First-principles data

Within r²SCAN+rVV10, the reaction Al-N + H2S → Al-SH + H-N of one molecule with one Al-N bond in amorphous AlN (at one 1.81 Å bond picked for a low transition state and for a low product, with the attacked Al bonded to 4 N, and the leaving N to 4 Al at angles of 86°, 109° and 126° to the bond, in the product) (remark: a learned potential made the glass; other bonds change too; the attacked bond doesn't fully break) is found to have a distance from the attacked Al to the leaving N of 1.85 Å, a distance from the attacked Al to the molecule's S of 2.35 Å, a distance from the molecule's S to the transferred H of 2.74 Å and a distance from the leaving N to the transferred H of 1.03 Å.
Within ωB97M-V/SMD//B3LYP-D4, the aqueous hydrolysis of the Si-N bond of Si(OSiH3)3-NHSiH3 (SiON cluster model) assisted by NH3 (3 additional explicit water molecules, 1 M etchant, associative mechanism) (remark: this method missed its lab check) is found to have a Gibbs energy of the reactant complex relative to the separated reactants (25 °C) of 32.8 kJ/mol, a Gibbs energy of the first transition state relative to the separated reactants (Si-O forms, 25 °C) of 52.5 kJ/mol, a Gibbs energy of the first intermediate relative to the separated reactants (adduct, 25 °C) of 50.4 kJ/mol, a Gibbs energy of the second intermediate relative to the separated reactants (adduct, 25 °C) of 30.8 kJ/mol, a Gibbs energy of the third transition state relative to the separated reactants (H transfer, 25 °C) of 61.1 kJ/mol and a Gibbs energy of the third intermediate relative to the separated reactants (adduct, 25 °C) of 26.2 kJ/mol.
Within HSE06 on r²SCAN geometries, a Zn atom (bonded to 4 O; 3.82 Å from the defect) at an O vacancy holding two H (charge 0; as two H on metals; the missing O was bonded to 1 Ga and 3 Zn; nearest metals Ga at 1.8 Å, Zn at 2.0 Å, Zn at 2.7 Å, Zn at 2.8 Å and Zn at 3.1 Å) in a-GaZnO (Ga:Zn = 1:5) (remark: such values missed their lab check; a learned potential made the glass) is found to have a quadrupole coupling C_Q of ⁶⁷Zn of 25.2 MHz.
Within TASK on r²SCAN geometries, In2O3 (Ia-3) with S on 1.04% of the O sites (4.8×10²⁰ cm⁻³) (periodic array of neutral dopants, at the undoped r2SCAN lattice, no spin-orbit coupling) (remark: not checked against measurements) is found to have a band velocity relative to the undoped band's (corrected for the array's band folding, conduction band, at the level that one electron per dopant would reach) of 1, a spectral weight kept by the unfolded band (conduction band, at the level that one electron per dopant would reach) of 99 %, a share of the band on S (conduction band, at the level that one electron per dopant would reach) of 0.6 % and a share of the band on the replaced atom before doping (conduction band, at the level that one electron per dopant would reach) of 0.4 %.